Simulation summary

Within transition-state theory with Eckart tunneling on r2SCAN-D4//ωB97X-D3(BJ), the gas-phase conversion of Ti(CH$_3$)Cl$_3$ to Ti(CH$_3$)Cl$_2$I via protonolysis by HI with release of HCl (remark: the same calculation in ωB97M-V missed its lab check on rates) is found to have a log10 of the rate constant in cm³ molecule⁻¹ s⁻¹ (100 °C, high-pressure limit) of -19.5, a log10 of the rate constant in cm³ molecule⁻¹ s⁻¹ (200 °C, high-pressure limit) of -18.1, a log10 of the rate constant in cm³ molecule⁻¹ s⁻¹ (300 °C, high-pressure limit) of -17.2 and a log10 of the rate constant in cm³ molecule⁻¹ s⁻¹ (400 °C, high-pressure limit) of -16.5.
Within transition-state theory with Eckart tunneling on PW6B95-D3(BJ)//ωB97X-D3(BJ), the gas-phase ligand exchange Ti(N(CH3)2)3Cp + Zn(C2H5)2 → Ti(N(CH3)2)2(C2H5)Cp + Zn(N(CH3)2)(C2H5) (remark: not checked against measurements; part of the path wasn't followed, so the barrier may be higher) is found to have a log10 of the rate constant in cm³ molecule⁻¹ s⁻¹ (100 °C, high-pressure limit) of -27.4, a log10 of the rate constant in cm³ molecule⁻¹ s⁻¹ (200 °C, high-pressure limit) of -25.3, a log10 of the rate constant in cm³ molecule⁻¹ s⁻¹ (300 °C, high-pressure limit) of -24.0 and a log10 of the rate constant in cm³ molecule⁻¹ s⁻¹ (400 °C, high-pressure limit) of -22.9.
Within transition-state theory with Eckart tunneling on ωB97M-V//ωB97X-D3(BJ), the gas-phase abstraction Rh(EtCp)(CO)2 + OH → Rh(cyclo[C(CH2CH2)CHCHCHCH])(CO)2 + H2O (remark: not checked against measurements) is found to have a log10 of the rate constant in cm³ molecule⁻¹ s⁻¹ (100 °C, high-pressure limit) of -13.2, a log10 of the rate constant in cm³ molecule⁻¹ s⁻¹ (200 °C, high-pressure limit) of -13.3, a log10 of the rate constant in cm³ molecule⁻¹ s⁻¹ (300 °C, high-pressure limit) of -13.3 and a log10 of the rate constant in cm³ molecule⁻¹ s⁻¹ (400 °C, high-pressure limit) of -13.2.
the gas-phase ligand exchange BBr3 + GeH4 → BHBr2 + GeH3Br was studied in transition-state theory with Eckart tunneling on r2SCAN-D4//ωB97X-D3(BJ) (remark: not checked against measurements), where its log10 of the rate constant in cm³ molecule⁻¹ s⁻¹ (100 °C, high-pressure limit) equals -25.9, its log10 of the rate constant in cm³ molecule⁻¹ s⁻¹ (200 °C, high-pressure limit) equals -23.2, its log10 of the rate constant in cm³ molecule⁻¹ s⁻¹ (300 °C, high-pressure limit) equals -21.4 and its log10 of the rate constant in cm³ molecule⁻¹ s⁻¹ (400 °C, high-pressure limit) equals -20.2.
the gas-phase formation of WO(CH$_3$)$_4$ and Al(CH$_3$)$_2$F from WO(CH$_3$)$_3$F and Al(CH$_3$)$_3$ via ligand exchange was studied in transition-state theory with Eckart tunneling on PBE0-D3(BJ)//ωB97X-D3(BJ) (remark: not checked against measurements; a lower saddle may exist; overstated, as the saddle lies below the reactants), where its log10 of the rate constant in cm³ molecule⁻¹ s⁻¹ (100 °C, high-pressure limit) equals -13.7, its log10 of the rate constant in cm³ molecule⁻¹ s⁻¹ (200 °C, high-pressure limit) equals -14.0, its log10 of the rate constant in cm³ molecule⁻¹ s⁻¹ (300 °C, high-pressure limit) equals -14.2 and its log10 of the rate constant in cm³ molecule⁻¹ s⁻¹ (400 °C, high-pressure limit) equals -14.3.
the gas-phase insertion TaH3Cp2 + SiF2 → TaH2(SiHF2)Cp2 was studied in transition-state theory with Eckart tunneling on PW6B95-D3(BJ)//ωB97X-D3(BJ) (remark: the same calculation in ωB97M-V missed its lab check on rates; overstated, as the saddle lies below the reactants; may be far slower at low pressure), where its log10 of the rate constant in cm³ molecule⁻¹ s⁻¹ (100 °C, high-pressure limit) equals -10.9, its log10 of the rate constant in cm³ molecule⁻¹ s⁻¹ (200 °C, high-pressure limit) equals -11.8, its log10 of the rate constant in cm³ molecule⁻¹ s⁻¹ (300 °C, high-pressure limit) equals -12.3 and its log10 of the rate constant in cm³ molecule⁻¹ s⁻¹ (400 °C, high-pressure limit) equals -12.7.
Within transition-state theory with Eckart tunneling on r2SCAN-D4//ωB97X-D3(BJ), the gas-phase protolysis Si(CH3)4 + CH3C(O)OH → Si(CH3)3(OC(CH3)(O)) + CH4 (remark: the same calculation in ωB97M-V missed its lab check on rates) is found to have a log10 of the rate constant in cm³ molecule⁻¹ s⁻¹ (100 °C, high-pressure limit) of -35.7, a log10 of the rate constant in cm³ molecule⁻¹ s⁻¹ (200 °C, high-pressure limit) of -31.3, a log10 of the rate constant in cm³ molecule⁻¹ s⁻¹ (300 °C, high-pressure limit) of -28.5 and a log10 of the rate constant in cm³ molecule⁻¹ s⁻¹ (400 °C, high-pressure limit) of -26.4.
Within transition-state theory with Eckart tunneling on ωB97M-V//ωB97X-D3(BJ), the gas-phase conversion of Ru(NH$_2$)F$_4$ to Ru(NH$_2$)$_2$F$_3$ via protonolysis by NH$_3$ with release of HF (remark: this method missed its lab check on rates; overstated, as the saddle lies below the reactants) is found to have a log10 of the rate constant in cm³ molecule⁻¹ s⁻¹ (100 °C, high-pressure limit) of -9.5, a log10 of the rate constant in cm³ molecule⁻¹ s⁻¹ (200 °C, high-pressure limit) of -10.2, a log10 of the rate constant in cm³ molecule⁻¹ s⁻¹ (300 °C, high-pressure limit) of -10.7 and a log10 of the rate constant in cm³ molecule⁻¹ s⁻¹ (400 °C, high-pressure limit) of -11.1.